Calculated properties

DFT-PBEsol gives Fe at the Pt position (site 1 of 2) in CoPt₃Ni₄ [P4/mmm] (doped with 8.33% iron) a density of states within about 0.4 eV of the Fermi level of 1.319 states/eV per atom, a spin polarisation near the Fermi level of -42.30 %, a net spin moment of the cell of 23.32 μB and a largest spin moment on one atom of 3.069 μB.
SCAN+rVV10 predicts that a neutral As interstitial in Ba2GaAsP [Pmmn] (30-atom cell, from the pure elements) (remark: doubtful: it includes the strain energy of another functional's geometry) has a formation energy of 0.33 eV.
DFT-HSE06 gives Ba at the K position in Cs₅KBi₂ [P6̄m2] (1 of 4 replaced) a substitution energy of -0.23 eV.
DFT-r2SCAN predicts that Hf₃Ti₂S₅Se₅ [Cm] has a calculated band gap of 0.24 eV.
DFT-r2SCAN gives B at the Zn position in Sr₂Zn₂Sb₂O [P6₃/mmc] (1 of 12 replaced) (remark: doubtful) a calculated widest gap near the Fermi level of 0.637 eV.
LC-ωPBE predicts that Ir at the Ta position in Ba₃SrTa₂O₉ [P3̄m1] (1 of 4 replaced) has a net spin moment of the cell of 2 μB and a largest spin moment on one atom of 1.346 μB.
DFT-r2SCAN gives Ni₅Ga₂Si (100) [I4/mmm] (t_film = 9.1 Å) a mean distance to the nearest neighbour of 2.395 Å, a distance between the film's outermost nuclei of 7.898 Å and a shortest distance between two atoms of 2.363 Å.
DFT-r2SCAN gives Ni at the Co position in Mg₄Co [C2/c] (1 of 6 replaced) a density of states within about 0.4 eV of the Fermi level of 0.421 states/eV per atom, a spin polarisation near the Fermi level of -21.66 %, a net spin moment of the cell of 6.73 μB and a largest spin moment on one atom of 1.574 μB.
DFT-r2SCAN gives a neutral Mo-on-Mn antisite defect in V₂MoMn [P4/mmm] (supercell size: 32 atoms, reference: pure elements) a formation energy of -0.05 eV.
PBEsol+SOC gives Rb₂RuI₆ (111) [Fm3̄m] (t_film = 6.4 Å) a net magnetic moment of 0.21 μB per atom.
DFT-r2SCAN gives HfAuAg [I4mm] a lattice constant a of 3.535 Å and a lattice constant c of 8.797 Å.
DFT-HSE06 predicts that Ga at the Ge position in Ag₂ZnGeTe₄ [I4̄] (1 of 4 replaced) (remark: doubtful) has a calculated widest gap near the Fermi level of 0.881 eV.
DFT-PBEsol predicts that KGeVCl₆ (112̄0) [P312] (t_film = 9.8 Å) has a calculated band gap of 0.00 eV.
PET-OMat-S (machine-learned potential) gives Ca₆Zn₅Sn (001) [Immm] (t_film = 7.7 Å) a surface energy of 0.56 J/m².
DD-RSH-CAM gives ZrSn₄S₄Se₆ [P3m1] a calculated widest gap near the Fermi level of 1.487 eV and a calculated gap between filled and empty levels of 1.487 eV.
DFT-PBEsol predicts that a neutral Lu-on-Y antisite defect in YLu₂TaO₇ [Cmcm] (44-atom host supercell) has a calculated widest gap near the Fermi level of 3.220 eV and a calculated gap between filled and empty levels of 3.220 eV.